Simulation summary

| compound | case | theory | remark | result |
|---|---|---|---|---|
| amorphous In-Ga oxide (In:Ga = 1:1) | O atom (of a hydroxyl; neighbours Ga at 1.87 Å (which has 4 O), Ga at 1.88 Å (4 O); H at 1.014 Å; 1.01 Å from the defect) at interstitial H (charge +1; as a hydroxyl; nearest metals Ga at 2.3 Å, Ga at 2.4 Å, Ga at 2.7 Å, Ga at 2.8 Å and In at 2.9 Å) | r2SCAN with half a core hole | such values missed their lab check; a learned potential made the glass | defect-induced shift of the same atom's O K-edge onset 2.71 eV; centre-of-gravity shift of the O K-edge absorption spectrum with respect to the same atom in the defect-free cell 1.76 eV |
| amorphous In-Ga-Zn-O (In:Ga:Zn = 2:1:2) | O atom (of those within 4 Å) whose 1s level changes most at an O vacancy (charge +2) | LAK with a full core hole on r2SCAN geometries | such values missed their lab check; a learned potential made the glass; some sites include a lasting rearrangement of the glass | avg. O K-edge XAS ΔE_onset (31 sites, ref. same atom without defect) -0.20 eV; change in onset energy of an atom's O K-edge absorption on introducing the defect, lowest of 31 sites -1.38 eV; shift of the O K-edge absorption threshold with respect to the same atom in the absence of the defect, maximum across 31 sites 0.97 eV; 1σ spread in the O K-edge onset shift across 31 sites 0.49 eV; O K-edge XAS onset shift vs. the same atom without the defect (mean of the 3 sites with 2 In and 1 Ga nearest neighbors) -0.21 eV; mean O K-edge threshold shift with respect to the defect-free structure at the same site, 5 sites bonded to 2 In, 1 Ga and 1 Zn -0.34 eV |
| amorphous In-Ga-Zn oxide (In:Ga:Zn = 3:1:2) | O atom (neighbours Ga at 1.89 Å (which has 4 O), Zn at 1.95 Å (4 O), Ga at 1.95 Å (5 O); 2.87 Å from the defect) at an O vacancy (charge +2; the missing O was bonded to 1 In, 1 Ga and 2 Zn; nearest metals Zn at 2.6 Å, Zn at 2.9 Å, Ga at 3.1 Å, In at 3.1 Å and In at 3.4 Å) | r2SCAN with a full core hole | such values missed their lab check; a learned potential made the glass; includes a lasting rearrangement of the glass | defect-induced shift of the same atom's O K-edge onset -0.31 eV; centre-of-gravity shift of the O K-edge absorption spectrum with respect to the same atom in the defect-free cell 0.23 eV |
| low-density non-crystalline InGaZnO4 (mass density 5.24 g/cm³) | O atom (neighbours Zn at 1.81 Å (which has 3 O), Ga at 1.84 Å (4 O), In at 2.07 Å (4 O); 2.31 Å from the defect) at an O vacancy (charge +2; the missing O was bonded to 2 In and 2 Zn; nearest metals In at 2.4 Å, Zn at 2.4 Å, Zn at 2.5 Å, In at 2.7 Å and Ga at 3.4 Å) | LAK with a full core hole on r2SCAN geometries | such values missed their lab check; a learned potential made the glass | defect-induced shift of the same atom's O K-edge onset 0.13 eV; centre-of-gravity shift of the O K-edge absorption spectrum with respect to the same atom in the defect-free cell -0.11 eV |
| non-crystalline In-Ga oxide of metal composition In:Ga = 1:2 | O atom (neighbours Ga at 1.91 Å (which has 4 O), Ga at 1.92 Å (4 O), In at 2.26 Å (5 O); 1.64 Å from the defect) at an O vacancy (charge +2; the missing O was bonded to 3 Ga; nearest metals Ga at 1.9 Å, Ga at 2.1 Å, Ga at 2.4 Å, Ga at 3.1 Å and In at 3.3 Å) | r2SCAN with half a core hole | such values missed their lab check; a learned potential made the glass | defect-induced shift of the same atom's O K-edge onset 0.81 eV; centre-of-gravity shift of the O K-edge absorption spectrum with respect to the same atom in the defect-free cell 0.05 eV |
| non-crystalline Ga-Zn oxide of metal composition Ga:Zn = 1:2 | O atom (of a hydroxyl; neighbours Ga at 1.94 Å (which has 5 O), Ga at 2.03 Å (6 O), Zn at 2.10 Å (4 O); H at 0.973 Å; 0.97 Å from the defect) at interstitial H (charge +1; as a hydroxyl; nearest metals Ga at 2.5 Å, Zn at 2.6 Å, Zn at 2.7 Å, Ga at 2.8 Å and Zn at 3.0 Å) | r2SCAN with half a core hole | such values missed their lab check; a learned potential made the glass; includes a lasting rearrangement of the glass | defect-induced shift of the same atom's O K-edge onset 1.98 eV; centre-of-gravity shift of the O K-edge absorption spectrum with respect to the same atom in the defect-free cell 1.05 eV |
| amorphous In-Ga-Zn-O (In:Ga:Zn = 2:1:3) | O atom (neighbours In at 2.13 Å (which has 5 O), In at 2.16 Å (5 O), In at 2.23 Å (6 O), In at 2.27 Å (6 O); 2.84 Å from the defect) at an O vacancy (charge 0; the missing O was bonded to 1 In, 1 Ga and 1 Zn; nearest metals Ga at 1.7 Å, Zn at 1.7 Å, In at 2.2 Å, In at 3.0 Å and Zn at 3.3 Å) | r2SCAN with a full core hole | such values missed their lab check; a learned potential made the glass | defect-induced shift of the same atom's O K-edge onset -0.31 eV; centre-of-gravity shift of the O K-edge absorption spectrum with respect to the same atom in the defect-free cell -0.20 eV |
| amorphous In-Ga oxide (In:Ga = 1:5) | O atom (of a hydroxyl; neighbours Ga at 1.84 Å (which has 4 O), Ga at 1.89 Å (5 O); H at 1.027 Å; 1.03 Å from the defect) at interstitial H (charge +1; as a hydroxyl; nearest metals Ga at 2.3 Å, Ga at 2.5 Å, In at 2.8 Å, Ga at 2.8 Å and In at 3.3 Å) | r2SCAN with a full core hole | such values missed their lab check; a learned potential made the glass; includes a lasting rearrangement of the glass | defect-induced shift of the same atom's O K-edge onset 0.69 eV; centre-of-gravity shift of the O K-edge absorption spectrum with respect to the same atom in the defect-free cell 1.33 eV |
| amorphous In-Ga-Zn-O (In:Ga:Zn = 5:1:3) | O atom (neighbours Zn at 1.95 Å (which has 4 O), In at 2.10 Å (5 O), In at 2.20 Å (5 O), In at 2.37 Å (6 O); 1.8 Å from the defect) at an O vacancy (charge +2; the missing O was bonded to 2 In and 2 Zn; nearest metals Zn at 1.8 Å, Zn at 2.0 Å, In at 2.4 Å, In at 2.4 Å and Ga at 3.1 Å) | r2SCAN with half a core hole | such values missed their lab check; a learned potential made the glass; includes a lasting rearrangement of the glass | defect-induced shift of the same atom's O K-edge onset 0.18 eV; centre-of-gravity shift of the O K-edge absorption spectrum with respect to the same atom in the defect-free cell -0.04 eV |
| Ga2O3 (amorphous) | O atom (neighbours Ga at 1.79 Å (which has 4 O), Ga at 1.88 Å (5 O), Ga at 1.99 Å (5 O); 1.44 Å from the defect) at an O vacancy (charge +2; the missing O was bonded to 3 Ga; nearest metals Ga at 1.6 Å, Ga at 2.1 Å, Ga at 2.2 Å, Ga at 3.1 Å and Ga at 3.3 Å) | r2SCAN with half a core hole | such values missed their lab check; a learned potential made the glass; includes a lasting rearrangement of the glass | defect-induced shift of the same atom's O K-edge onset 0.84 eV; centre-of-gravity shift of the O K-edge absorption spectrum with respect to the same atom in the defect-free cell -0.28 eV |
| non-crystalline Ga-Zn oxide of metal composition Ga:Zn = 1:5 | O atom (neighbours Ga at 1.87 Å (which has 4 O), Zn at 1.89 Å (3 O), Zn at 1.99 Å (4 O), Zn at 2.37 Å (4 O); 2.66 Å from the defect) at an O vacancy (charge +2; the missing O was bonded to 1 Ga and 2 Zn; nearest metals Zn at 2.2 Å, Zn at 2.3 Å, Ga at 2.7 Å, Ga at 3.1 Å and Zn at 3.3 Å) | r2SCAN with half a core hole | such values missed their lab check; a learned potential made the glass; includes a lasting rearrangement of the glass | defect-induced shift of the same atom's O K-edge onset -0.37 eV; centre-of-gravity shift of the O K-edge absorption spectrum with respect to the same atom in the defect-free cell -0.02 eV |
| amorphous In-Zn oxide (In:Zn = 2:1) | O atom (neighbours Zn at 1.91 Å (which has 5 O), Zn at 1.92 Å (4 O), In at 2.24 Å (4 O); 3.1 Å from the defect) at an O vacancy (charge 0; the missing O was bonded to 3 In; nearest metals In at 1.3 Å, In at 1.7 Å, In at 3.4 Å, Zn at 3.5 Å and In at 3.5 Å) | r2SCAN with half a core hole | such values missed their lab check; a learned potential made the glass; the structure isn't a minimum in HSE06; it may ionize in a larger cell; includes a lasting rearrangement of the glass | defect-induced shift of the same atom's O K-edge onset -0.53 eV; centre-of-gravity shift of the O K-edge absorption spectrum with respect to the same atom in the defect-free cell -0.07 eV |